First-principles data

According to LAK with a full core hole on r²SCAN geometries, an O atom (neighbours Ga at 1.86 Å (which has 4 O), In at 2.05 Å (4 O), In at 2.37 Å (6 O); 2.42 Å from the defect) at an O vacancy (charge 0; the missing O was bonded to 2 In and 1 Ga; nearest metals In at 1.6 Å, Ga at 1.6 Å, In at 2.3 Å, In at 3.2 Å and Ga at 3.5 Å) in amorphous In-Ga mixed oxide with a molar In-to-Ga ratio of 3:1 (1 eV broadening, energy scale calibrated to ZnO's measured peak) (remark: not checked against measurements; a learned potential made the glass) has a maximum cross-section σ_max of the 1st of 4 O K-edge absorption peaks of 0.52 Mb, an oxygen K-edge photoabsorption cross section at peak 2 of 4 of 0.88 Mb, a photoabsorption cross-section σ at the 3rd of 4 O K-edge peaks of 0.75 Mb and a σ_peak (O K-edge, peak 4 of 4) of 0.61 Mb.

According to binary-encounter-Bethe (BEB) theory on Hartree-Fock orbitals with an ωB97M-V threshold, gaseous ZnCl2(NCMe) (name: (acetonitrile)dichlorozinc) (remark: this method missed its lab check) has a peak value of the total electron ionisation cross-section Q_ion of 14.9 Å².

At the HSE level, vanadium substituting for titanium in anatase (TiO₂) (charge +2, spin 1/2, about C1 symmetry, nucleus: V with 6 O at 1.69 to 2.09 Å, part of the defect, 2.09 Å from the atom with the most spin) (remark: transition-metal guests' couplings missed their lab check; a lower, rearranged state exists) shows an isotropic ⁵¹V hyperfine coupling constant of -15.6 MHz and an axial anisotropy (A∥ − A_iso)/2 of the ⁵¹V hyperfine tensor of 1.61 MHz.

At the r²SCAN level, a freestanding 0.48-nm-thick (110)-oriented thin film of ScAl in Pm3̄m, No. 221 (2 atomic layers, 300 K, current along [1-10]) (remark: not checked against measurements) shows a G_ball/W of 4.73 G₀/nm, a ballistic conductance per unit area of 0.767 ×10¹⁵ S/m², a bulk-normalized ballistic conductance per area of 1.98 and a conductivity relative to bulk at the same constant relaxation time of 1.77.

At the optB88-vdW//rev-vdW-DF2 level, SiCl₄* → SiCl₃* + Cl* on Co-precovered Co/Si-terminated CoSi(100) (20.5 Co/nm²) (1.17 nm² cell) (remark: the same calculation in rev-vdW-DF2 missed its lab check on clean surfaces' barriers; further bonds break past the saddle) shows an intrinsic activation energy of the surface step, from the adsorbed reactant of 0.32 eV, an apparent activation barrier, referenced to the gas-phase reactant of -0.37 eV and a TS energy shift, covered minus clean surface, gas-referenced of -0.23 eV.

At the RPBE on r²SCAN+rVV10 geometries level, a zero-bias MIM junction of FE ZrO₂(001) (Pca2_1) with Mo(110) on both sides (8 cation planes thick, bcc Mo strained to fit the film, abrupt single-domain model, polarization counted from cubic fluorite, with 1/2 H added for each outermost cation at its top interface, polarized toward the top interface) (remark: the same calculation in HSE06 missed its lab check) shows a conduction-band offset from the electrode Fermi level (P away from the interface) of 1.23 eV, a conduction-band offset from the electrode Fermi level (P toward the interface) of 1.16 eV, a hole injection barrier at the electrode from which the polarization points away of 2.72 eV and a hole barrier height for polarization directed toward the interface of 2.79 eV.

At the GGA-PBEsol level, interstitial F in a stack of amorphous ZrO2 between TiN(001) electrodes with 5.2 more O per nm² (2.4 Å from the electrode's outer plane at interface 1, 8.6×10¹³ per cm²) (remark: one site in one model; only metastable here; includes a wider rearrangement of the stack; another form of the defect shifts it differently; only its sign was checked against measurements) shows an electron Schottky barrier shift (positive if the effective work function rises) of 0.18 eV.

According to r²SCAN+rVV10, the reaction Si-O + H2 → Si-H + H-O of one molecule with one Si-O bond in amorphous Si4O5N2 (at one 1.62 Å bond picked as typical, with the attacked Si bonded to 3 O and 1 N, and the leaving O to 2 Si at an angle of 124° to the bond, before the molecule comes) (remark: a learned potential made the glass) has a QTAIM charge of the attacked Si center of 3.23 e and a Bader charge on the leaving O atom of -1.63 e.

According to RPBE//rev-vdW-DF2, the reaction N₂H₄* + Cl* → NH₂NH* + HCl* on Mo(321) precovered with 7.2 Cl per nm² (1.11 nm² cell) (remark: not checked against measurements) has a surface reaction energy ΔE, each adsorbate in its own cell of 1.28 eV.

At the RPBE on r²SCAN geometries level, vacancy-mediated migration of gold in WC in P6̄m2, No. 187 (on W's site, paired with a vacancy of W, rich limits set by the pure elements or spontaneous vacancies, ignoring other compounds) (remark: the same calculation in r2SCAN missed its lab check; diffusion in real samples may be far faster) shows an activation energy for diffusion including vacancy formation in the tungsten-rich limit of 9.02 eV and an activation energy for diffusion including vacancy formation in the carbon-rich limit of 8.61 eV.

According to r²SCAN on HSE06 geometries, indium substituting for hafnium (InHf) in HfO₂ in Pca2₁, No. 29 (charge +1, spin 1, about C1 symmetry, nucleus: O with 3 Hf at 2.11 to 2.25 Å and 1 O at 2.34 Å, 4.43 Å from the atom with the most spin) (remark: a lower, rearranged state exists; the electron may be partly the host's own; in a test radical the isotropic part was over 25% off the all-electron value) has a ¹⁷O A_iso of -32.5 MHz and an A_dip(¹⁷O) (A∥ = A_iso + 2A_dip) of -31.1 MHz.

According to r²SCAN+rVV10, one Kr atom in a-MgSiO₃ (at one cell's bottleneck, in a ring of 3 Mg, 3 Si and 6 O atoms, centred 1.19 Å from the nearest atom of the undisturbed glass, closest contact Kr to Mg 2.59 Å, at the transition state) (remark: a learned potential made the glass; bonds of the glass change; a lower path may be missing) has a highest harmonic frequency of the guest (host atoms fixed) of 190 cm⁻¹ and a harmonic vibrational frequency of the guest's 2nd highest mode with the glass atoms frozen of 170 cm⁻¹.

At the r²SCAN level, (Ca, Ti)-codoped w-AlN with Ca on 16.7% and Ti on 16.7% of cation sites ((0001) film at +1% biaxial strain, one quasi-random Al32Ca8Ti8N48 cell, lowest unconstrained path found for polarization reversal in 48 formula units) (remark: not checked against measurements) shows a ferroelectric switching energy barrier of 46.0 meV per formula unit.

At the r²SCAN+rVV10 level, a zero-bias MIM junction of FE HfO₂(001) (Pca2_1) with W(110) on both sides (8 cation planes thick, bcc W strained to fit the film, abrupt single-domain model, polarization counted from cubic fluorite, polarized from bottom to top, with one O moved from the film's outermost layer into the electrode at the bottom interface, one per 79 Å², neutral cell, planes counted from the interface that the polarization points away from) (remark: not checked against measurements) shows an out-of-plane polar cation–anion displacement δz in cation plane 2 of 0.32 Å, an out-of-plane polar cation–anion displacement δz in cation plane 3 of 0.31 Å, an out-of-plane polar cation–anion displacement δz in cation plane 4 of 0.31 Å, an out-of-plane polar cation–anion displacement δz in cation plane 5 of 0.32 Å, an out-of-plane polar cation–anion displacement δz in cation plane 6 of 0.32 Å and an out-of-plane polar cation–anion displacement δz in cation plane 7 of 0.32 Å.

According to HSE06 on r²SCAN geometries, an extra Rh atom in densified amorphous SiO2 (charge 0, mean over cells) (remark: not checked against measurements; the glass is a bond-switching model) has a barrier to diffuse 10 Å from its lowest-energy site of 0.98 eV.

At the ωB97X-D3(BJ) level, gaseous MgCp(SiH3)⁺ (doublet, cation of: (cyclopentadienyl)(silyl)magnesium) shows a magnesium–carbon distance (centre to ligand) of 2.237 Å, a Mg–Si distance of 2.874 Å and a Cp(centroid)–Mg–Si angle of 177 deg.